With PBE0-D3(BJ)//ωB97X-D3(BJ), we obtain for the gas-phase dissociative electron attachment e⁻ + GaBr3(py) → GaBr2(py)⁻ (as loosely held pieces) + Br (py: pyridine) (remark: not checked against measurements) a thermochemical reaction threshold ΔE(0 K) of 1.40 eV.

Calculations on the reaction SbI3(g) + e⁻ → SbI2(g) + I⁻(g) with ωB97M-V//ωB97X-D3(BJ) (remark: not checked against measurements) yield a thermochemical reaction threshold ΔE(0 K) of -1.00 eV.

With PBE0-D3(BJ)//ωB97X-D3(BJ), we obtain for the dissociative attachment of a free electron to H2O (gas phase, products OH⁻ and H) (remark: not checked against measurements) a thermochemical reaction threshold ΔE(0 K) of 3.29 eV.

With PBE0-D3(BJ)//ωB97X-D3(BJ), we obtain for the gas-phase dissociative ionization e⁻ + Ni(CO)2(SMe2) → Ni(CO)(SMe2) + CO⁺ + 2 e⁻ (remark: not checked against measurements) a thermochemical reaction threshold ΔE(0 K) of 15.51 eV.

Calculations on the gas-phase electron-impact dissociative ionization e + MoH(CO)2 → Mo(CO)2⁺ + H + 2e with CCSD(T)//ωB97X-D3(BJ) (remark: not checked against measurements; some of this molecule's thresholds have a large triples correction) yield a thermochemical reaction threshold ΔE(0 K) of 9.63 eV.

Calculations on the reaction C2H(g) + e⁻ → CH(g) + C⁻(g) (parent molecule: ethynyl radical) with ωB97M-V//ωB97X-D3(BJ) (remark: not checked against measurements) yield a thermochemical reaction threshold ΔE(0 K) of 6.13 eV.

With PBE0-D3(BJ)//ωB97X-D3(BJ), we obtain for e + SiF(NH2)3 → NH2 + SiF(NH2)2+ + 2e (dissociative ionization, gas phase) (remark: not checked against measurements) a thermochemical reaction threshold ΔE(0 K) of 11.11 eV.

With r2SCAN-D4//ωB97X-D3(BJ), we obtain for the gas-phase dissociative electron attachment e⁻ + MoCl2(OEt) → MoCl2⁻ + OEt (remark: not checked against measurements; a structure keeps a stray imaginary mode) a thermochemical reaction threshold ΔE(0 K) of 1.45 eV.

With CCSD(T)//ωB97X-D3(BJ), we obtain for the gas-phase dissociative electron attachment e⁻ + isoprene → CH3CCH2 + C2H3⁻ (parent molecule: 2-methyl-1,3-butadiene) (remark: not checked against measurements) a thermochemical reaction threshold ΔE(0 K) of 4.14 eV.

With PBE0-D3(BJ)//ωB97X-D3(BJ), we obtain for the gas-phase dissociative electron attachment e⁻ + SbHMe2 → SbMe2 + H⁻ (remark: not checked against measurements) a thermochemical reaction threshold ΔE(0 K) of 2.13 eV.

Calculations on the gas-phase dissociative electron attachment e⁻ + SnCl3(OSiMe3) → SnCl3 + OSiMe3⁻ with PBE0-D3(BJ)//ωB97X-D3(BJ) (remark: not checked against measurements) yield a thermochemical reaction threshold ΔE(0 K) of 0.96 eV.

With PBE0-D3(BJ)//ωB97X-D3(BJ), we obtain for the dissociative attachment of a free electron to SO(OH) (gas phase, products S(OH)⁻ and O) (remark: not checked against measurements) a thermochemical reaction threshold ΔE(0 K) of 3.49 eV.

With B2GP-PLYP-D3(BJ)//ωB97X-D3(BJ), we obtain for the gas-phase dissociative ionization e⁻ + PdOCl → PdCl⁺ + O + 2 e⁻ (remark: not checked against measurements) a thermochemical reaction threshold ΔE(0 K) of 12.21 eV.

Calculations on the gas-phase dissociative ionization e⁻ + InCl3(NHMe2) → InCl3⁺ + HNMe2 + 2 e⁻ with B2GP-PLYP-D3(BJ)//ωB97X-D3(BJ) (remark: not checked against measurements) yield a thermochemical reaction threshold ΔE(0 K) of 12.57 eV.

With CCSD(T)//ωB97X-D3(BJ), we obtain for the gas-phase dissociative electron attachment e⁻ + WOI2 → WI2 + O⁻ (remark: not checked against measurements; some of this molecule's thresholds have a large triples correction) a thermochemical reaction threshold ΔE(0 K) of 6.29 eV.

Calculations on the gas-phase ion-pair formation e⁻ + SnMe(OH) → SnMe⁺ + OH⁻ + e⁻ with B2GP-PLYP-D3(BJ)//ωB97X-D3(BJ) (remark: not checked against measurements) yield a thermochemical reaction threshold ΔE(0 K) of 8.92 eV.